Compound & Symmetry & System & Theory & Remark & Result \\
\hline
cubic BAs & F-43m & Sc on B's site, net spin 1 μB at charge +1 and 0 μB at charge 0 & hybrid DFT (HSE06) & it has rearranged away from the named sites; such values missed their lab check & effective vibrational quantum ħΩ at charge +1 along the generalized coordinate Q between charge states +1 and 0 17 meV; E(q = 0, R$_{eq}$ of q = +1) − E(q = 0, R$_{eq}$ of q = 0) 0.41 eV; mean number of phonons emitted (Huang–Rhys factor) on relaxing in charge state 0 from the charge +1 geometry 22; effective vibrational quantum ħΩ at charge 0 along the generalized coordinate Q between charge states +1 and 0 18 meV; PL FWHM (0 K, electron capture, initial charge +1) 0.09 eV \\
HfO$_2$ & Pca2$_1$, no. 29 & scandium at the hafnium position (ScHf), spin state with total moment 1 μB for defect charge 0 and 0 μB for defect charge -1 & DD-r2SCAN & the same atoms are lower as another defect; such values missed their lab check & effective vibrational quantum ħΩ at charge 0 along the generalized coordinate Q between charge states 0 and -1 29 meV; E(q = -1, R$_{eq}$ of q = 0) − E(q = -1, R$_{eq}$ of q = -1) 1.36 eV; mean number of phonons emitted (Huang–Rhys factor) on relaxing in charge state -1 from the charge 0 geometry 37; effective vibrational quantum ħΩ at charge -1 along the generalized coordinate Q between charge states 0 and -1 32 meV; PL FWHM (0 K, electron capture, initial charge 0) 0.55 eV \\
monoclinic ZrO$_2$ & - & scandium at the zirconium position (ScZr), M$_{tot}$ = 2 μ_B at q = +1, M$_{tot}$ = 1 μ_B at q = 0, metastable state at q = 0 & hybrid DFT (HSE06) & the same atoms are lower as another defect; such values missed their lab check & effective vibrational quantum ħΩ at charge +1 along the generalized coordinate Q between charge states +1 and 0 31 meV; E(q = 0, R$_{eq}$ of q = +1) − E(q = 0, R$_{eq}$ of q = 0) 1.15 eV; mean number of phonons emitted (Huang–Rhys factor) on relaxing in charge state 0 from the charge +1 geometry 28; effective vibrational quantum ħΩ at charge 0 along the generalized coordinate Q between charge states +1 and 0 35 meV; PL FWHM (0 K, electron capture, initial charge +1) 0.47 eV \\
ZrHfO$_4$ & Pc, no. 7 & magnesium-hydrogen pair (Mg$_{Hf}$–H$_{i}$), M$_{tot}$ = 1 μ_B at q = 0, M$_{tot}$ = 0 μ_B at q = -1, metastable state at q = -1 & DFT (r2SCAN) & one charge is never the lowest (negative U); such values missed their lab check & effective vibrational quantum ħΩ at charge 0 along the generalized coordinate Q between charge states 0 and -1 30 meV; E(q = -1, R$_{eq}$ of q = 0) − E(q = -1, R$_{eq}$ of q = -1) 1.18 eV; mean number of phonons emitted (Huang–Rhys factor) on relaxing in charge state -1 from the charge 0 geometry 26; effective vibrational quantum ħΩ at charge -1 along the generalized coordinate Q between charge states 0 and -1 39 meV; PL FWHM (0 K, electron capture, initial charge 0) 0.58 eV \\
ZnGaInO$_4$ & P2/m, no. 10 & aluminum-fluorine pair (Al$_{Ga}$–F$_{i}$), ordered cations, spin moment of 3 μB in the +2 charge state and 2 μB in the +1 charge state & HISS & the same atoms are lower as another defect; such values missed their lab check & effective vibrational quantum ħΩ at charge +2 along the generalized coordinate Q between charge states +2 and +1 25 meV; E(q = +1, R$_{eq}$ of q = +2) − E(q = +1, R$_{eq}$ of q = +1) 1.57 eV; mean number of phonons emitted (Huang–Rhys factor) on relaxing in charge state +1 from the charge +2 geometry 47; effective vibrational quantum ħΩ at charge +1 along the generalized coordinate Q between charge states +2 and +1 30 meV; PL FWHM (0 K, electron capture, initial charge +2) 0.53 eV \\
3C-SiC & F-43m & B on C's site, net spin 2 μB at charge +1 and 1 μB at charge 0 & hybrid DFT (HSE06) & such values missed their lab check & effective vibrational quantum ħΩ at charge +1 along the generalized coordinate Q between charge states +1 and 0 54 meV; E(q = 0, R$_{eq}$ of q = +1) − E(q = 0, R$_{eq}$ of q = 0) 0.38 eV; mean number of phonons emitted (Huang–Rhys factor) on relaxing in charge state 0 from the charge +1 geometry 5.3; effective vibrational quantum ħΩ at charge 0 along the generalized coordinate Q between charge states +1 and 0 65 meV; PL FWHM (0 K, electron capture, initial charge +1) 0.40 eV \\
MgO & Fm-3m & Fe on Mg's site, net spin 4 μB at charge +2 and 5 μB at charge +1 & DFT (r2SCAN) & such values missed their lab check & effective vibrational quantum ħΩ at charge +2 along the generalized coordinate Q between charge states +2 and +1 56 meV; E(q = +1, R$_{eq}$ of q = +2) − E(q = +1, R$_{eq}$ of q = +1) 1.37 eV; mean number of phonons emitted (Huang–Rhys factor) on relaxing in charge state +1 from the charge +2 geometry 21; effective vibrational quantum ħΩ at charge +1 along the generalized coordinate Q between charge states +2 and +1 59 meV; PL FWHM (0 K, electron capture, initial charge +2) 0.76 eV \\
beta-Ga$_2$O$_3$ & - & bromine at the oxygen position (BrO), O site, CN = 3 (Ga), d$_{avg}$ = 1.91 Å, M = 0 μB (q = +3), 1 μB (q = +2) & HISS & one charge is never the lowest (negative U); one vibration describes it poorly; such values missed their lab check & effective vibrational quantum ħΩ at charge +3 along the generalized coordinate Q between charge states +3 and +2 48 meV; mean number of phonons emitted (Huang–Rhys factor) on relaxing in charge state +2 from the charge +3 geometry 120; effective vibrational quantum ħΩ at charge +2 along the generalized coordinate Q between charge states +3 and +2 23 meV; PL FWHM (0 K, electron capture, initial charge +3) 0.73 eV \\
hexagonal La$_2$O$_3$ & P-3m1, no. 164 & vanadium at the lanthanum position, spin state with total moment 1 μB for defect charge +3 and 0 μB for defect charge +2 & hybrid DFT (HSE06) & such values missed their lab check & effective vibrational quantum ħΩ at charge +3 along the generalized coordinate Q between charge states +3 and +2 22 meV; E(q = +2, R$_{eq}$ of q = +3) − E(q = +2, R$_{eq}$ of q = +2) 1.17 eV; mean number of phonons emitted (Huang–Rhys factor) on relaxing in charge state +2 from the charge +3 geometry 40; effective vibrational quantum ħΩ at charge +2 along the generalized coordinate Q between charge states +3 and +2 24 meV; PL FWHM (0 K, electron capture, initial charge +3) 0.47 eV \\
rutile TiO2 & P42/mnm & Cu on Ti's site, net spin 5 μB at charge +2 and 4 μB at charge +1, in a metastable form at charge +1 & DD-r2SCAN & the same atoms are lower as another defect; depends on the cell's size; such values missed their lab check & effective vibrational quantum ħΩ at charge +2 along the generalized coordinate Q between charge states +2 and +1 28 meV; E(q = +1, R$_{eq}$ of q = +2) − E(q = +1, R$_{eq}$ of q = +1) 1.17 eV; mean number of phonons emitted (Huang–Rhys factor) on relaxing in charge state +1 from the charge +2 geometry 32; effective vibrational quantum ħΩ at charge +1 along the generalized coordinate Q between charge states +2 and +1 31 meV; PL FWHM (0 K, electron capture, initial charge +2) 0.50 eV \\
bixbyite In$_2$O$_3$ & - & nitrogen-vacancy pair (NO–VO), M$_{tot}$ = 1 μ_B at q = +2, M$_{tot}$ = 0 μ_B at q = +1, metastable state at q = +2 & DFT (r2SCAN) & one charge is never the lowest (negative U); such values missed their lab check & effective vibrational quantum ħΩ at charge +2 along the generalized coordinate Q between charge states +2 and +1 24 meV; E(q = +1, R$_{eq}$ of q = +2) − E(q = +1, R$_{eq}$ of q = +1) 0.81 eV; mean number of phonons emitted (Huang–Rhys factor) on relaxing in charge state +1 from the charge +2 geometry 22; effective vibrational quantum ħΩ at charge +1 along the generalized coordinate Q between charge states +2 and +1 31 meV; PL FWHM (0 K, electron capture, initial charge +2) 0.43 eV \\